First-principles data

compound  space group  theory  effective mass of electrons [m_e]
Ca2CdZnTe2Se2  Pmm2  r²SCAN+SOC  0.21
potassium calcium cadmium antimonide K2CaCdSb2  P-4m2  SCAN+rVV10  0.12
hafnium niobium selenide HfNb3Se6  R-3  r²SCAN  1.11
magnesium mercury zinc telluride MgHgZnTe3  Cm  GGA-PBEsol  0.07